Calculated properties

According to r²SCAN+rVV10, a rhombohedral Ba₂RhNi(112̄0) slab in R3m (8.5-Å-thick slab) has a specific surface energy of 0.8 J m⁻².
According to HSE06 hybrid DFT, a tetragonal La₂YSb₂(100) slab in P4/mbm (12.5-Å-thick slab) (remark: doubtful: it includes the strain energy of another functional's geometry) has a specific surface energy of 1.2 J m⁻².
According to r2SCAN meta-GGA, an orthorhombic La₃Zn₂Ga(100) slab in Cmmm (5.2-Å-thick slab) has a specific surface energy of 0.9 J m⁻².
At the BEEF-vdW level, a trigonal NiCu₂Zn₃(101̄0) slab in P3̄m1 (3.5-Å-thick slab) (remark: doubtful: it includes the strain energy of another functional's geometry) shows a specific surface energy of 1.2 J m⁻².
At the DFT (PBEsol) level, a tetragonal Pt₈In(100) slab in I4/mmm (12.6-Å-thick slab) shows a specific surface energy of 2.3 J m⁻².
At the r2SCAN meta-GGA level, a tetragonal Y₄ScSb₅(100) slab in I4/m (14.4-Å-thick slab) shows a specific surface energy of 0.8 J m⁻².
At the r2SCAN meta-GGA level, a hexagonal Mn₄AlC₂As(112̄0) slab in P6̄m2 (4.4-Å-thick slab) shows a specific surface energy of 1.7 J m⁻².
At the DFT (PBEsol) level, an orthorhombic Ca₆Mg₅Al(100) slab in Immm (8.2-Å-thick slab) shows a specific surface energy of 0.7 J m⁻².
According to r²SCAN+SOC, a tetragonal Ca₂YAg(110) slab in P4mm (10.3-Å-thick slab) (remark: doubtful: it includes the strain energy of another functional's geometry) has a specific surface energy of 0.7 J m⁻².
According to r2SCAN meta-GGA, a cubic Zr₂Ir₆B(111) slab in Fm3̄m (13.9-Å-thick slab) has a specific surface energy of 2.6 J m⁻².
According to r²SCAN+SOC, the (101) surface of ScGe in I41/amd (7.6 Å film) (remark: doubtful: it includes the strain energy of another functional's geometry) has a specific surface energy of 1.4 J m⁻².
At the vdW-DF-cx level, the (10-10) surface of Ca2VIr3 in P63/mmc (4.7 Å film) (remark: doubtful: it includes the strain energy of another functional's geometry) shows a specific surface energy of 2.1 J m⁻².
According to SCAN+rVV10, an orthorhombic SrAu₂SiSe₄(100) slab in I222 (6.6-Å-thick slab) (remark: doubtful: it includes the strain energy of another functional's geometry) has a specific surface energy of 0.4 J m⁻².
According to MACE-MPA-0 (machine-learned potential), a hexagonal ZrNiCuAl(112̄0) slab in P6̄m2 (8.3-Å-thick slab) has a specific surface energy of 1.8 J m⁻².
According to HSE06 hybrid DFT, the (110) surface of Ti5Zn4Al in P4/mmm (4.0 Å film) (remark: doubtful: it includes the strain energy of another functional's geometry) has a specific surface energy of 1.7 J m⁻².
According to HSE12s, a monoclinic Mg₂BN₂Br(001) slab in C2/c (12.2-Å-thick slab) (remark: doubtful: it includes the strain energy of another functional's geometry) has a specific surface energy of 0.5 J m⁻².
At the optB88-vdW level, an orthorhombic V₅Si(010) slab in Cmmm (18.3-Å-thick slab) (remark: doubtful: it includes the strain energy of another functional's geometry) shows a specific surface energy of 3.1 J m⁻².
At the r2SCAN meta-GGA level, the (100) surface of Cd3SnSe4 in I-42m (15.6 Å film) shows a specific surface energy of 0.6 J m⁻².
According to HSE06 hybrid DFT, an orthorhombic InAl₂N₃(010) slab in Imm2 (14.6-Å-thick slab) has a specific surface energy of 2.3 J m⁻².
At the HSEsol level, a tetragonal InBN₂(110) slab in I4̄2d (7.9-Å-thick slab) (remark: doubtful: it includes the strain energy of another functional's geometry) shows a specific surface energy of 1.4 J m⁻².
According to DFT (PBEsol), a rhombohedral HgAsP(112̄0) slab in R3m (5.1-Å-thick slab) has a specific surface energy of 0.4 J m⁻².
At the DFT-LDA level, a hexagonal Sc₃Zn₄Si₂(101̄0) slab in P6̄2m (5.6-Å-thick slab) (remark: doubtful: it includes the strain energy of another functional's geometry) shows a specific surface energy of 2.1 J m⁻².
According to DFT (PBEsol), an orthorhombic Ti₂NbSi₆(001) slab in C222 (13.1-Å-thick slab) has a specific surface energy of 2.2 J m⁻².
According to DFT (PBEsol), a monoclinic Ba₃In₄Ge₂(010) slab in C2/m (4.8-Å-thick slab) has a specific surface energy of 0.7 J m⁻².
According to DFT (PBEsol), a tetragonal CaAg₂SnS₄(100) slab in I4̄2m (15.3-Å-thick slab) has a specific surface energy of 0.6 J m⁻².
According to DFT-LDA, a tetragonal AgCuTeO(100) slab in P4/nmm (3.8-Å-thick slab) (remark: doubtful: it includes the strain energy of another functional's geometry) has a specific surface energy of 0.6 J m⁻².
At the HISS level, a hexagonal Hf₃O(112̄0) slab in P6₃22 (13.8-Å-thick slab) (remark: doubtful: it includes the strain energy of another functional's geometry) shows a specific surface energy of 2.8 J m⁻².
According to AM05, a tetragonal Ta₂WB₂(100) slab in P4/mbm (12.1-Å-thick slab) (remark: doubtful: it includes the strain energy of another functional's geometry) has a specific surface energy of 4.2 J m⁻².
At the HSE06 hybrid DFT level, a tetragonal RuIn₃(100) slab in P4₂/mnm (10.5-Å-thick slab) (remark: doubtful: it includes the strain energy of another functional's geometry) shows a specific surface energy of 1.6 J m⁻².
According to MACE-MPA-0 (machine-learned potential), a tetragonal ScPd₂Cu(100) slab in I4/mmm (4.0-Å-thick slab) has a specific surface energy of 1.4 J m⁻².
According to HSE06 hybrid DFT, a tetragonal ZrMoN(100) slab in P4/nmm (11.2-Å-thick slab) (remark: doubtful: it includes the strain energy of another functional's geometry) has a specific surface energy of 3.1 J m⁻².
According to HSE06 hybrid DFT, a tetragonal AcZn₂VN₄(100) slab in I4̄2m (13.4-Å-thick slab) has a specific surface energy of 1.4 J m⁻².